- orthorhombic SrCo₃B (strontium cobalt boride) (space group Imma): PBEsol density of states within about 0.2 eV of the Fermi level 0.884 states/eV per atom, spin polarisation near the Fermi level -58.11 %, shear modulus (Hill average) 49.60 GPa, Young's modulus (Hill average) 129.6 GPa, largest spin moment on one atom 1.247 μB, Poisson's ratio (Hill average) 0.307
- rhombohedral Ru (space group R3̄m): PBEsol density of states within about 0.2 eV of the Fermi level 0.852 states/eV per atom, mean Fermi velocity 5.475 10⁵ m/s
- trigonal PdAu₃Ga₆ intermetallic (space group P3m1), at a pressure of 8 GPa: r2SCAN density of states within about 0.2 eV of the Fermi level 0.273 states/eV per atom
- CsRbNbCl4Br2 (space group I-4m2), -3% uniaxial strain along [001]: PBEsol density of states within about 0.2 eV of the Fermi level 1.100 states/eV per atom, energy relative to the unstrained cell 1.197 meV/atom, uniaxial stress, positive in tension -0.375 GPa
- trigonal IrPt₄Ag₃ intermetallic (space group P3m1): MS-B86bl density of states within about 0.2 eV of the Fermi level 1.170 states/eV per atom, spin polarisation near the Fermi level 1.72 %
- orthorhombic Ru₃Ni intermetallic (space group Pmm2), biaxial ε∥ = -1.5%, (001) plane: rev-vdW-DF2 density of states within about 0.2 eV of the Fermi level 1.045 states/eV per atom, mean Fermi velocity 3.389 10⁵ m/s, energy relative to the unstrained cell 11.16 meV/atom, mean in-plane stress, positive in tension -8.887 GPa
- monoclinic Pt₃S₂Se₃Te (space group Cm): OFR2 density of states within about 0.2 eV of the Fermi level 0.174 states/eV per atom
- hexagonal InAl₂C (indium aluminum carbide) (space group P6₃/mmc), at a pressure of 4 GPa: r2SCAN+rVV10 density of states within about 0.2 eV of the Fermi level 0.118 states/eV per atom